Simulation summary

CoMgBO$_4$ (Ccc2, no. 37) was studied in PBE+U, where its energy of formation equals -2.3 eV per atom. HfRuMoN3 (I4mm) was studied in revTPSS (remark: doubtful: it includes the strain energy of another functional's geometry), where its energy of formation equals -0.4 eV per atom. Within PBE, Ti2MoFe (P2/m) is found to have an energy of formation of -0.1 eV per atom. Within RPBE, Al$_2$TlKF$_8$ (Cmmm, no. 65) is found to have an energy of formation of -3.1 eV per atom. ordered LuTa$_{0.5}$Nb$_{0.5}$O$_4$ (C2, no. 5) was studied in LAK (remark: doubtful: it includes the strain energy of another functional's geometry), where its energy of formation equals -3.5 eV per atom. Within r2SCAN, inverse perovskite PbBa$_3$O (Pm-3m, no. 221) is found to have an energy of formation of -1.6 eV per atom. PtZr$_3$ (P6$_3$/mmc, no. 194) was studied in LDA, where its energy of formation equals -0.4 eV per atom. Within PW91, Zn$_2$CdS$_2$Te (P3m1, no. 156) (remark: doubtful: it includes the strain energy of another functional's geometry) is found to have an energy of formation of -0.6 eV per atom. Within PET-OMat-S+D3(BJ) (machine-learned potential), In$_5$LiTe$_8$ (C2, no. 5) is found to have an energy of formation of -0.4 eV per atom. Co$_2$RuMnSi$_2$ (P-3m1, no. 164) was studied in LDA (remark: doubtful: it includes the strain energy of another functional's geometry), where its energy of formation equals -0.5 eV per atom. ordered Mg$_{0.5}$Cd$_{0.25}$Zn$_{0.25}$O (R3m, no. 160) was studied in PBE, where its energy of formation equals -1.9 eV per atom. In$_7$P$_5$As$_2$ (C2, no. 5) (C2 configuration, 52% heteroatomic pairs) was studied in PET-OMAD-S (machine-learned potential), where its energy of formation equals -0.2 eV per atom.